Simulation summary

We ran r2SCAN with HSE06 band edges on Si on P's site in Ca5Al2P6 (Pbam) (site 4h at 0.01 0.41 0.5) and found that its no-phonon line energy for hole trapping by the defect in charge state -1 is 0.69 eV, its Franck-Condon shift dFC for capture of a hole by a center of charge -1 is 0.22 eV, its average phonon energy for hole capture in charge state -1 is 37 meV, its lower bound on the Huang–Rhys factor S for hole capture in charge state -1 is 6.0, its crossing-point barrier for nonradiative multiphonon hole capture by the center in charge state -1 is 0.24 eV and its vertical emission energy for radiative hole capture by the -1 state is 0.46 eV.
We ran r2SCAN with HSE06 band edges on vanadium replacing copper in CuLa₃SiS₇ (P6₃, #173) (remark: further charges may be stable) and found that its 0–0 transition energy for electron capture starting from charge state +2 is 1.60 eV, its relaxation energy E_rel (electron capture, initial charge +2) is 0.31 eV, its mean energy of the phonons coupled to electron capture by a center of charge +2 is 30 meV, its lower bound on the Huang–Rhys factor S for electron capture in charge state +2 is 10.5, its configuration-coordinate crossing-point barrier for electron capture by the +2 charge state is 1.34 eV and its Eem (radiative e⁻ capture, initial charge +2) is 1.29 eV.
When niobium replacing tin in chalcopyrite-type zinc tin antimonide is calculated with r2SCAN+rVV10 with HSE06 band edges, the 0–0 transition energy for electron capture starting from charge state 0 is 0.37 eV, the relaxation energy E_rel (electron capture, initial charge 0) is 0.07 eV, the Eem (radiative e⁻ capture, initial charge 0) is 0.30 eV and the emission FWHM at room temperature for electron capture in charge state 0 is 0.14 eV.
When arsenic replacing selenium in Pd₃Ta₂Se₈ (Pbam, #55) (site 4g at 0.03 0.84 0) is calculated with r2SCAN with HSE06 band edges, the 0–0 transition energy for electron capture starting from charge state 0 is 0.75 eV, the relaxation energy E_rel (electron capture, initial charge 0) is 0.09 eV, the Eem (radiative e⁻ capture, initial charge 0) is 0.65 eV and the emission FWHM at room temperature for electron capture in charge state 0 is 0.16 eV.
When a missing cadmium atom in Cd₂HgO₃ (R-3m, #166) is calculated with r2SCAN with HSE06 band edges (remark: further charges may be stable), the 0–0 transition energy for electron capture starting from charge state +2 is 0.72 eV, the relaxation energy E_rel (electron capture, initial charge +2) is 0.80 eV, the mean energy of the phonons coupled to electron capture by a center of charge +2 is 42 meV, the lower bound on the Huang–Rhys factor S for electron capture in charge state +2 is 19.0 and the configuration-coordinate crossing-point barrier for electron capture by the +2 charge state is 0.00 eV.
We ran r2SCAN with HSE06 band edges on a strontium interstitial in Sc₂SrF₈ (C2/m, #12) (remark: further charges may be stable) and found that its no-phonon line energy for hole trapping by the defect in charge state +1 is 6.97 eV, its Franck-Condon shift dFC for capture of a hole by a center of charge +1 is 1.27 eV, its vertical emission energy for radiative hole capture by the +1 state is 5.70 eV and its photoluminescence linewidth at room temperature for recombination of a valence-band hole with the defect in charge state +1 is 0.67 eV.
When N vacancy in SrMg3TiN4 (I41/a) (site 16f at 0.08 0.08 0.69) is calculated with r2SCAN with HSE06 band edges, the 0–0 transition energy for electron capture starting from charge state +2 is 2.22 eV, the relaxation energy E_rel (electron capture, initial charge +2) is 0.78 eV, the mean energy of the phonons coupled to electron capture by a center of charge +2 is 43 meV, the configuration-coordinate crossing-point barrier for electron capture by the +2 charge state is 0.67 eV, the Eem (radiative e⁻ capture, initial charge +2) is 1.44 eV and the emission FWHM at room temperature for electron capture in charge state +2 is 0.52 eV.
When Zn on S's site in MgZnS2 (Pmc21) (site 2a at 0 0.17 0.39) is calculated with r2SCAN with HSE06 band edges (remark: further charges may be stable), the no-phonon line energy for hole trapping by the defect in charge state +1 is 2.01 eV, the Franck-Condon shift dFC for capture of a hole by a center of charge +1 is 0.65 eV, the average phonon energy for hole capture in charge state +1 is 24 meV, the lower bound on the Huang–Rhys factor S for hole capture in charge state +1 is 26.6, the crossing-point barrier for nonradiative multiphonon hole capture by the center in charge state +1 is 0.70 eV and the vertical emission energy for radiative hole capture by the +1 state is 1.35 eV.
We ran r2SCAN+rVV10 with HSE06 band edges on a missing antimony atom in ordered In₀.₅Al₀.₅Sb (R3m, #160) (site 3a at 0 0 0.62) (remark: further charges may be stable) and found that its 0–0 transition energy for electron capture starting from charge state 0 is 0.81 eV, its relaxation energy E_rel (electron capture, initial charge 0) is 0.10 eV, its mean energy of the phonons coupled to electron capture by a center of charge 0 is 19 meV, its configuration-coordinate crossing-point barrier for electron capture by the 0 charge state is 1.20 eV, its Eem (radiative e⁻ capture, initial charge 0) is 0.71 eV and its emission FWHM at room temperature for electron capture in charge state 0 is 0.18 eV.
When F vacancy in BaZnF4 (Cmc21) (site 4a at 0 0.47 0.36) is calculated with r2SCAN with HSE06 band edges, the no-phonon line energy for hole trapping by the defect in charge state -1 is 4.74 eV, the Franck-Condon shift dFC for capture of a hole by a center of charge -1 is 2.25 eV, the average phonon energy for hole capture in charge state -1 is 32 meV, the lower bound on the Huang–Rhys factor S for hole capture in charge state -1 is 69.4, the crossing-point barrier for nonradiative multiphonon hole capture by the center in charge state -1 is 0.69 eV and the vertical emission energy for radiative hole capture by the -1 state is 2.50 eV.
We ran r2SCAN with HSE06 band edges on nitrogen replacing oxygen in HfBi₂CaO₆ (R3, #146) (site 9b at 0.01 0.42 0.78) and found that its 0–0 transition energy for electron capture starting from charge state 0 is 3.16 eV, its relaxation energy E_rel (electron capture, initial charge 0) is 0.90 eV, its mean energy of the phonons coupled to electron capture by a center of charge 0 is 46 meV, its lower bound on the Huang–Rhys factor S for electron capture in charge state 0 is 19.8, its configuration-coordinate crossing-point barrier for electron capture by the 0 charge state is 1.41 eV and its Eem (radiative e⁻ capture, initial charge 0) is 2.26 eV.
When nitrogen replacing oxygen in orthorhombic perovskite lanthanum gallate (site 8d at 0.23 0.54 0.73) is calculated with r2SCAN with HSE06 band edges, the 0–0 transition energy for electron capture starting from charge state 0 is 3.35 eV, the relaxation energy E_rel (electron capture, initial charge 0) is 0.93 eV, the mean energy of the phonons coupled to electron capture by a center of charge 0 is 53 meV, the lower bound on the Huang–Rhys factor S for electron capture in charge state 0 is 17.4, the configuration-coordinate crossing-point barrier for electron capture by the 0 charge state is 1.58 eV and the Eem (radiative e⁻ capture, initial charge 0) is 2.42 eV.
When magnesium replacing lithium in cesium lithium sulfate (Pnma, #62) is calculated with r2SCAN with HSE06 band edges (remark: The perfect crystal gains by a distortion that a defect or a carrier set off in another calculation, so it is probably unstable at 0 K, and these numbers are for the undistorted form), the no-phonon line energy for hole trapping by the defect in charge state 0 is 6.23 eV, the Franck-Condon shift dFC for capture of a hole by a center of charge 0 is 1.79 eV, the average phonon energy for hole capture in charge state 0 is 47 meV, the lower bound on the Huang–Rhys factor S for hole capture in charge state 0 is 38.3, the crossing-point barrier for nonradiative multiphonon hole capture by the center in charge state 0 is 2.75 eV and the vertical emission energy for radiative hole capture by the 0 state is 4.44 eV.
We ran r2SCAN with HSE06 band edges on molybdenum replacing vanadium in cubic hafnium pyrovanadate (Pa-3, #205) (remark: further charges may be stable) and found that its no-phonon line energy for hole trapping by the defect in charge state 0 is 3.41 eV, its Franck-Condon shift dFC for capture of a hole by a center of charge 0 is 0.88 eV, its average phonon energy for hole capture in charge state 0 is 102 meV, its lower bound on the Huang–Rhys factor S for hole capture in charge state 0 is 8.7, its crossing-point barrier for nonradiative multiphonon hole capture by the center in charge state 0 is 1.81 eV and its vertical emission energy for radiative hole capture by the 0 state is 2.53 eV.
We ran r2SCAN with HSE06 band edges on an oxygen interstitial in strontium tellurate (Pbcn, #60) (remark: further charges may be stable) and found that its 0–0 transition energy for electron capture starting from charge state +1 is 2.48 eV, its relaxation energy E_rel (electron capture, initial charge +1) is 1.38 eV, its Eem (radiative e⁻ capture, initial charge +1) is 1.10 eV and its emission FWHM at room temperature for electron capture in charge state +1 is 0.78 eV.
We ran r2SCAN with HSE06 band edges on a missing barium atom in tribarium silicate (I4/mcm, #140) (site 8h at 0.18 0.68 0) (remark: further charges may be stable) and found that its 0–0 transition energy for electron capture starting from charge state -1 is 3.82 eV, its relaxation energy E_rel (electron capture, initial charge -1) is 0.87 eV, its mean energy of the phonons coupled to electron capture by a center of charge -1 is 41 meV, its lower bound on the Huang–Rhys factor S for electron capture in charge state -1 is 21.4, its configuration-coordinate crossing-point barrier for electron capture by the -1 charge state is 2.49 eV and its Eem (radiative e⁻ capture, initial charge -1) is 2.95 eV.